1. amorphous phase of Hf<sub>2</sub>Si<sub>2</sub>O<sub>5</sub>N<sub>2</sub>, one N2 molecule, at one cell's lowest site, centred 2.42 Å from the nearest atom of the undisturbed glass, closest contact N to O 2.57 Å, at rest: r²SCAN+rVV10 (remark: a learned potential made the glass) highest harmonic frequency of the guest (host atoms fixed) 2480 1/cm, harmonic vibrational frequency of the guest's 2nd highest mode with the glass atoms frozen 270 1/cm, 3rd highest harmonic normal-mode frequency of the gas species with the glass network fixed 230 1/cm, harmonic vibrational frequency of the guest's 4th highest mode with the glass atoms frozen 140 1/cm, harmonic vibrational frequency of the guest's 5th highest mode with the glass atoms frozen 100 1/cm, harmonic vibrational frequency of the guest's 6th highest mode with the glass atoms frozen 90 1/cm
2. organosilicate glass (SiCOH) with CH3/Si = 1 (Si<sub>22</sub>C<sub>22</sub>O<sub>33</sub>H<sub>66</sub> model), one Cl2 molecule, at one cell's lowest site, centred 1.91 Å from the nearest atom of the undisturbed glass, closest contact Cl to H 2.68 Å, at rest: r²SCAN+rVV10 (remark: the glass is a bond-switching model; for the intact gas, which may also react with the glass) highest harmonic frequency of the guest (host atoms fixed) 530 1/cm, harmonic vibrational frequency of the guest's 2nd highest mode with the glass atoms frozen 100 1/cm, 3rd highest harmonic normal-mode frequency of the gas species with the glass network fixed 90 1/cm, harmonic vibrational frequency of the guest's 4th highest mode with the glass atoms frozen 70 1/cm, harmonic vibrational frequency of the guest's 5th highest mode with the glass atoms frozen 60 1/cm, harmonic vibrational frequency of the guest's 6th highest mode with the glass atoms frozen 40 1/cm
3. amorphous phase of Zr<sub>2</sub>Al<sub>2</sub>O<sub>7</sub>, one Ar atom, at one cell's bottleneck, in a ring of 1 Al, 4 Zr and 5 O atoms, centred 1.73 Å from the nearest atom of the undisturbed glass, closest contact Ar to O 2.38 Å, at the transition state: r²SCAN+rVV10 (remark: a learned potential made the glass; bonds of the glass change; a lower path may be missing) highest harmonic frequency of the guest (host atoms fixed) 380 1/cm, harmonic vibrational frequency of the guest's 2nd highest mode with the glass atoms frozen 220 1/cm
4. amorphous Sc2O3, one Ne atom, at one cell's lowest site, centred 1.94 Å from the nearest atom of the undisturbed glass, closest contact Ne to O 2.42 Å, at rest: r²SCAN+rVV10 (remark: a learned potential made the glass; bonds of the glass change) highest harmonic frequency of the guest (host atoms fixed) 300 1/cm, harmonic vibrational frequency of the guest's 2nd highest mode with the glass atoms frozen 190 1/cm, 3rd highest harmonic normal-mode frequency of the gas species with the glass network fixed 120 1/cm
5. amorphous phase of GeSe<sub>2</sub>, one CO2 molecule, at one cell's lowest site, centred 3.47 Å from the nearest atom of the undisturbed glass, closest contact O to Se 3.31 Å, at rest: r²SCAN+rVV10 (remark: a learned potential made the glass) harmonic vibrational frequency of the guest's 7th highest mode with the glass atoms frozen 70 1/cm, harmonic vibrational frequency of the guest's 8th highest mode with the glass atoms frozen 60 1/cm, harmonic vibrational frequency of the guest's 9th highest mode with the glass atoms frozen 30 1/cm
6. Si<sub>40</sub>O<sub>70</sub> model of amorphous SiOₓ with x = 1.75, one N2 molecule, at one cell's bottleneck, in a ring of 8 Si and 8 O atoms, centred 2.34 Å from the nearest atom of the undisturbed glass, closest contact N to O 2.64 Å, at the transition state: r²SCAN+rVV10 (remark: the glass is a bond-switching model) highest harmonic frequency of the guest (host atoms fixed) 2500 1/cm, harmonic vibrational frequency of the guest's 2nd highest mode with the glass atoms frozen 230 1/cm, 3rd highest harmonic normal-mode frequency of the gas species with the glass network fixed 190 1/cm, harmonic vibrational frequency of the guest's 4th highest mode with the glass atoms frozen 160 1/cm, harmonic vibrational frequency of the guest's 5th highest mode with the glass atoms frozen 100 1/cm
7. amorphous phase of MgSiO<sub>3</sub>, one Ne atom, at one cell's lowest site, centred 2.62 Å from the nearest atom of the undisturbed glass, closest contact Ne to O 2.71 Å, at rest: r²SCAN+rVV10 (remark: a learned potential made the glass) highest harmonic frequency of the guest (host atoms fixed) 180 1/cm, harmonic vibrational frequency of the guest's 2nd highest mode with the glass atoms frozen 120 1/cm, 3rd highest harmonic normal-mode frequency of the gas species with the glass network fixed 110 1/cm
8. amorphous phase of GeO<sub>2</sub>, one H2 molecule, at one cell's bottleneck, in a ring of 9 Ge and 9 O atoms, centred 2.29 Å from the nearest atom of the undisturbed glass, closest contact H to O 2.42 Å, at the transition state: r²SCAN+rVV10 (remark: a learned potential made the glass; the top is approximate, as no saddle converged) highest harmonic frequency of the guest (host atoms fixed) 4420 1/cm, harmonic vibrational frequency of the guest's 2nd highest mode with the glass atoms frozen 550 1/cm, 3rd highest harmonic normal-mode frequency of the gas species with the glass network fixed 430 1/cm, harmonic vibrational frequency of the guest's 4th highest mode with the glass atoms frozen 300 1/cm
9. amorphous phase of La<sub>2</sub>Si<sub>2</sub>O<sub>7</sub>, one Ar atom, at one cell's lowest site, centred 2.22 Å from the nearest atom of the undisturbed glass, closest contact Ar to O 2.84 Å, at rest: r²SCAN+rVV10 (remark: a learned potential made the glass; bonds of the glass change) highest harmonic frequency of the guest (host atoms fixed) 170 1/cm, harmonic vibrational frequency of the guest's 2nd highest mode with the glass atoms frozen 140 1/cm, 3rd highest harmonic normal-mode frequency of the gas species with the glass network fixed 60 1/cm
10. Si<sub>44</sub>O<sub>66</sub> model of amorphous SiOₓ with x = 1.5, one N2 molecule, at one cell's lowest site, centred 3.02 Å from the nearest atom of the undisturbed glass, closest contact N to O 2.94 Å, at rest: r²SCAN+rVV10 (remark: the glass is a bond-switching model) highest harmonic frequency of the guest (host atoms fixed) 2490 1/cm, harmonic vibrational frequency of the guest's 2nd highest mode with the glass atoms frozen 140 1/cm, 3rd highest harmonic normal-mode frequency of the gas species with the glass network fixed 120 1/cm, harmonic vibrational frequency of the guest's 4th highest mode with the glass atoms frozen 110 1/cm, harmonic vibrational frequency of the guest's 5th highest mode with the glass atoms frozen 100 1/cm, harmonic vibrational frequency of the guest's 6th highest mode with the glass atoms frozen 80 1/cm
11. silicon-rich amorphous SiN:H containing 13 at.% hydrogen (modeled as Si<sub>52</sub>N<sub>56</sub>H<sub>16</sub>), one HF molecule, at one cell's lowest site, centred 2.36 Å from the nearest atom of the undisturbed glass, closest contact H to N 1.64 Å, at rest: r²SCAN+rVV10 (remark: the glass is a bond-switching model; for the intact gas, which may also react with the glass) highest harmonic frequency of the guest (host atoms fixed) 2940 1/cm, harmonic vibrational frequency of the guest's 2nd highest mode with the glass atoms frozen 960 1/cm, 3rd highest harmonic normal-mode frequency of the gas species with the glass network fixed 840 1/cm, harmonic vibrational frequency of the guest's 4th highest mode with the glass atoms frozen 220 1/cm, harmonic vibrational frequency of the guest's 5th highest mode with the glass atoms frozen 120 1/cm, harmonic vibrational frequency of the guest's 6th highest mode with the glass atoms frozen 100 1/cm
12. amorphous phase of InGaZnO<sub>4</sub>, one Kr atom, at one cell's bottleneck, centred 1.62 Å from the nearest atom of the undisturbed glass, closest contact Kr to Zn 2.59 Å, at the transition state: r²SCAN+rVV10 (remark: a learned potential made the glass; bonds of the glass change; a lower path may be missing) highest harmonic frequency of the guest (host atoms fixed) 180 1/cm, harmonic vibrational frequency of the guest's 2nd highest mode with the glass atoms frozen 170 1/cm
13. amorphous phase of Na<sub>2</sub>Si<sub>2</sub>O<sub>5</sub>, one H2O molecule, at one cell's lowest site, centred 2.34 Å from the nearest atom of the undisturbed glass, closest contact H to O 1.58 Å, at rest: r²SCAN+rVV10 (remark: a learned potential made the glass; for the intact gas, which may also react with the glass) harmonic vibrational frequency of the guest's 7th highest mode with the glass atoms frozen 310 1/cm, harmonic vibrational frequency of the guest's 8th highest mode with the glass atoms frozen 250 1/cm, harmonic vibrational frequency of the guest's 9th highest mode with the glass atoms frozen 160 1/cm
14. amorphous phase of As<sub>2</sub>Se<sub>3</sub>, one H2 molecule, at one cell's bottleneck, centred 2.2 Å from the nearest atom of the undisturbed glass, closest contact H to Se 2.59 Å, at the transition state: r²SCAN+rVV10 (remark: a learned potential made the glass; a lower path may be missing) highest harmonic frequency of the guest (host atoms fixed) 4270 1/cm, harmonic vibrational frequency of the guest's 2nd highest mode with the glass atoms frozen 570 1/cm, 3rd highest harmonic normal-mode frequency of the gas species with the glass network fixed 440 1/cm, harmonic vibrational frequency of the guest's 4th highest mode with the glass atoms frozen 330 1/cm, harmonic vibrational frequency of the guest's 5th highest mode with the glass atoms frozen 200 1/cm
15. amorphous phase of MgAl<sub>2</sub>O<sub>4</sub>, one Ar atom, at one cell's bottleneck, in a ring of 4 Al, 1 Mg and 5 O atoms, centred 1.57 Å from the nearest atom of the undisturbed glass, closest contact Ar to O 2.48 Å, at the transition state: r²SCAN+rVV10 (remark: a learned potential made the glass; bonds of the glass change; a lower path may be missing) highest harmonic frequency of the guest (host atoms fixed) 320 1/cm, harmonic vibrational frequency of the guest's 2nd highest mode with the glass atoms frozen 230 1/cm
16. amorphous phase of TiSi<sub>2</sub>O<sub>6</sub>, one CH4 molecule, at one cell's bottleneck, in a ring of 2 Ti, 5 Si and 7 O atoms, centred 1.8 Å from the nearest atom of the undisturbed glass, closest contact H to O 1.99 Å, at the transition state: r²SCAN+rVV10 (remark: a learned potential made the glass; bonds of the glass change; a lower path may be missing) harmonic vibrational frequency of the guest's 13th highest mode with the glass atoms frozen 270 1/cm, harmonic vibrational frequency of the guest's 14th highest mode with the glass atoms frozen 180 1/cm